r2SCAN gives CaCu5-type SrCu5 a phonon contribution to the resistivity at T = 300 K along the best-conducting axis of 6.75 μΩ·cm.
PBEsol gives In3 La1 (Pm-3m, No. 221) a phonon contribution to the resistivity at T = 300 K along the best-conducting axis of 16.00 μΩ·cm, a ρ_max/ρ_min over crystal directions of 1.00, a phonon-limited electrical resistivity at 77 K from the Ziman formula of 3.33 μΩ·cm, a temperature coefficient of the phonon-limited resistivity at 300 K of 0.34 % per K, a τ_Drude(300 K) of 9.0 fs and a Drude plasma frequency ωp from PBEsol of 5.82 eV.
PBEsol predicts that H3 La1 Rh1 (Pm-3m, No. 221) has a phonon contribution to the resistivity at T = 300 K along the best-conducting axis of 15.36 μΩ·cm, a ρ_max/ρ_min over crystal directions of 1.00, a phonon-limited electrical resistivity at 77 K from the Ziman formula of 2.71 μΩ·cm, a temperature coefficient of the phonon-limited resistivity at 300 K of 0.435 % per K, a τ_Drude(300 K) of 9.2 fs and a Drude plasma frequency ωp from PBEsol of 5.88 eV.
PBEsol gives platinum cobaltate delafossite a phonon contribution to the resistivity at T = 300 K along the best-conducting axis of 2.70 μΩ·cm, a ρ_max/ρ_min over crystal directions of 922.91, a phonon-limited electrical resistivity at 77 K from the Ziman formula of 0.68 μΩ·cm, a temperature coefficient of the phonon-limited resistivity at 300 K of 0.36 % per K, a τ_Drude(300 K) of 56.7 fs and a Drude plasma frequency ωp from PBEsol of 4.62 eV.
PBEsol gives Ba1 Pt1 (P6_3/mmc, No. 194) a phonon contribution to the resistivity at T = 300 K along the best-conducting axis of 29.34 μΩ·cm, a ρ_max/ρ_min over crystal directions of 1.05, a phonon-limited electrical resistivity at 77 K from the Ziman formula of 6.75 μΩ·cm, a temperature coefficient of the phonon-limited resistivity at 300 K of 0.34 % per K, a τ_Drude(300 K) of 31.4 fs and a Drude plasma frequency ωp from PBEsol of 2.29 eV.
PBEsol predicts that Ni2AlSi (Fm-3m) has a phonon contribution to the resistivity at T = 300 K along the best-conducting axis of 10.58 μΩ·cm, a ρ_max/ρ_min over crystal directions of 1.00 and an electrical resistivity of a square nanowire 8 nm wide at 300 K of 23.8 μΩ·cm.
PBEsol gives ScBi (P63/mmc) a phonon contribution to the resistivity at T = 300 K along the best-conducting axis of 18.56 μΩ·cm, a ρ_max/ρ_min over crystal directions of 1.45, a phonon-limited electrical resistivity at 77 K from the Ziman formula of 3.12 μΩ·cm, a temperature coefficient of the phonon-limited resistivity at 300 K of 0.36 % per K, a τ_Drude(300 K) of 34.9 fs and a Drude plasma frequency ωp from PBEsol of 2.60 eV.
r2SCAN predicts that phi-AgIn2 has a phonon contribution to the resistivity at T = 300 K along the best-conducting axis of 12.69 μΩ·cm.
PBEsol predicts that Au2 Ge2 Sr1 Th1 (P-3m1, No. 164) has a phonon contribution to the resistivity at T = 300 K along the best-conducting axis of 55.71 μΩ·cm, a ρ_max/ρ_min over crystal directions of 2.46, a phonon-limited electrical resistivity at 77 K from the Ziman formula of 14.23 μΩ·cm, a temperature coefficient of the phonon-limited resistivity at 300 K of 0.346 % per K, a τ_Drude(300 K) of 23.0 fs and a Drude plasma frequency ωp from PBEsol of 1.75 eV.
r2SCAN predicts that La1 Pt1 Sb1 (P6_3mc, No. 186) has a phonon contribution to the resistivity at T = 300 K along the best-conducting axis of 55.37 μΩ·cm, a ρ_max/ρ_min over crystal directions of 3.26, a phonon-limited resistivity at 77 K from the Ziman formula (r2SCAN) of 15.04 μΩ·cm, a r2SCAN phonon-limited TCR at 300 K of 0.344 % per K, an electron transport lifetime τtr at 300 K (Drude model, r2SCAN) of 21.8 fs and an unscreened plasma frequency ωp from the r²SCAN functional of 1.76 eV.
r2SCAN predicts that Ni2 Pr1 Si2 (I4/mmm, No. 139) has a phonon contribution to the resistivity at T = 300 K along the best-conducting axis of 13.62 μΩ·cm, a ρ_max/ρ_min over crystal directions of 1.76, a phonon-limited resistivity at 77 K from the Ziman formula (r2SCAN) of 2.89 μΩ·cm, a r2SCAN phonon-limited TCR at 300 K of 0.37 % per K, an electron transport lifetime τtr at 300 K (Drude model, r2SCAN) of 10.7 fs and an unscreened plasma frequency ωp from the r²SCAN functional of 4.89 eV.
PBEsol predicts that LaMg2P2 (P-3m1) has a phonon contribution to the resistivity at T = 300 K along the best-conducting axis of 23.48 μΩ·cm, a ρ_max/ρ_min over crystal directions of 20.12, a phonon-limited electrical resistivity at 77 K from the Ziman formula of 5.49 μΩ·cm, a temperature coefficient of the phonon-limited resistivity at 300 K of 0.37 % per K, a τ_Drude(300 K) of 11.6 fs and a Drude plasma frequency ωp from PBEsol of 3.50 eV.
PBEsol predicts that LaMgPd (P-62m) has a phonon contribution to the resistivity at T = 300 K along the best-conducting axis of 43.87 μΩ·cm, a ρ_max/ρ_min over crystal directions of 1.59, a phonon-limited electrical resistivity at 77 K from the Ziman formula of 11.98 μΩ·cm, a temperature coefficient of the phonon-limited resistivity at 300 K of 0.346 % per K, a τ_Drude(300 K) of 9.3 fs and a Drude plasma frequency ωp from PBEsol of 3.00 eV.
PBEsol gives Be1 Hf1 Si1 (P6_3/mmc, No. 194) a phonon contribution to the resistivity at T = 300 K along the best-conducting axis of 12.50 μΩ·cm, a ρ_max/ρ_min over crystal directions of 1.11, a phonon-limited electrical resistivity at 77 K from the Ziman formula of 1.54 μΩ·cm, a temperature coefficient of the phonon-limited resistivity at 300 K of 0.422 % per K, a τ_Drude(300 K) of 45.7 fs and a Drude plasma frequency ωp from PBEsol of 2.83 eV.
PBEsol gives La3AlBr3 (Pm-3m) a phonon contribution to the resistivity at T = 300 K along the best-conducting axis of 25.29 μΩ·cm, a ρ_max/ρ_min over crystal directions of 1.00, a phonon-limited electrical resistivity at 77 K from the Ziman formula of 4.38 μΩ·cm, a temperature coefficient of the phonon-limited resistivity at 300 K of 0.36 % per K, a τ_Drude(300 K) of 34.3 fs and a Drude plasma frequency ωp from PBEsol of 2.37 eV.
PBEsol predicts that NbH (I-4m2) has a phonon contribution to the resistivity at T = 300 K along the best-conducting axis of 8.43 μΩ·cm, a ρ_max/ρ_min over crystal directions of 1.52, a phonon-limited electrical resistivity at 77 K from the Ziman formula of 1.25 μΩ·cm, a temperature coefficient of the phonon-limited resistivity at 300 K of 0.38 % per K, a τ_Drude(300 K) of 16.2 fs and a Drude plasma frequency ωp from PBEsol of 5.63 eV.
PBEsol predicts that GaHf2SbTe2 (P-4m2) has a phonon contribution to the resistivity at T = 300 K along the best-conducting axis of 29.83 μΩ·cm, a ρ_max/ρ_min over crystal directions of 3.09, a phonon-limited electrical resistivity at 77 K from the Ziman formula of 6.73 μΩ·cm, a temperature coefficient of the phonon-limited resistivity at 300 K of 0.354 % per K, a τ_Drude(300 K) of 35.1 fs and a Drude plasma frequency ωp from PBEsol of 1.90 eV.
r2SCAN gives Pd5 Se2 Tl2 (P4/mmm, No. 123) a phonon contribution to the resistivity at T = 300 K along the best-conducting axis of 52.81 μΩ·cm, a ρ_max/ρ_min over crystal directions of 3.91, a phonon-limited resistivity at 77 K from the Ziman formula (r2SCAN) of 14.00 μΩ·cm, a r2SCAN phonon-limited TCR at 300 K of 0.347 % per K, an electron transport lifetime τtr at 300 K (Drude model, r2SCAN) of 8.8 fs and an unscreened plasma frequency ωp from the r²SCAN functional of 2.82 eV.
r2SCAN gives Au1 Ba1 Si1 (P-6m2, No. 187) a phonon contribution to the resistivity at T = 300 K along the best-conducting axis of 27.07 μΩ·cm, a ρ_max/ρ_min over crystal directions of 13.79, a phonon-limited resistivity at 77 K from the Ziman formula (r2SCAN) of 7.05 μΩ·cm, a r2SCAN phonon-limited TCR at 300 K of 0.356 % per K, an electron transport lifetime τtr at 300 K (Drude model, r2SCAN) of 6.3 fs and an unscreened plasma frequency ωp from the r²SCAN functional of 4.46 eV.
PBEsol gives Ir1 Pd1 Sc2 (Fm-3m, No. 225) a phonon contribution to the resistivity at T = 300 K along the best-conducting axis of 6.48 μΩ·cm, a ρ_max/ρ_min over crystal directions of 1.00, a phonon-limited electrical resistivity at 77 K from the Ziman formula of 1.09 μΩ·cm, a temperature coefficient of the phonon-limited resistivity at 300 K of 0.36 % per K, a τ_Drude(300 K) of 22.9 fs and a Drude plasma frequency ωp from PBEsol of 5.74 eV.
PBEsol gives Ir1 Li1 (P-6m2, No. 187) a phonon contribution to the resistivity at T = 300 K along the best-conducting axis of 6.43 μΩ·cm, a ρ_max/ρ_min over crystal directions of 250.55 and an electrical resistivity of a square nanowire 8 nm wide at 300 K of 9.9 μΩ·cm.
PBEsol gives strontium monohydride (P-3m1, No. 164) a phonon contribution to the resistivity at T = 300 K along the best-conducting axis of 41.83 μΩ·cm, a ρ_max/ρ_min over crystal directions of 2.59, a phonon-limited electrical resistivity at 77 K from the Ziman formula of 9.77 μΩ·cm, a temperature coefficient of the phonon-limited resistivity at 300 K of 0.42 % per K, a τ_Drude(300 K) of 23.9 fs and a Drude plasma frequency ωp from PBEsol of 1.97 eV.
PBEsol gives Ti2AlN MAX phase a phonon contribution to the resistivity at T = 300 K along the best-conducting axis of 16.46 μΩ·cm, a ρ_max/ρ_min over crystal directions of 1.37, a phonon-limited electrical resistivity at 77 K from the Ziman formula of 0.99 μΩ·cm, a temperature coefficient of the phonon-limited resistivity at 300 K of 0.46 % per K, a τ_Drude(300 K) of 19.1 fs and a Drude plasma frequency ωp from PBEsol of 3.77 eV.
r2SCAN predicts that As2 Cs1 Pd2 (C2/m, No. 12) has a phonon contribution to the resistivity at T = 300 K along the best-conducting axis of 29.82 μΩ·cm, a ρ_max/ρ_min over crystal directions of 34.58, a phonon-limited resistivity at 77 K from the Ziman formula (r2SCAN) of 10.06 μΩ·cm, a r2SCAN phonon-limited TCR at 300 K of 0.35 % per K, an electron transport lifetime τtr at 300 K (Drude model, r2SCAN) of 9.2 fs and an unscreened plasma frequency ωp from the r²SCAN functional of 3.18 eV.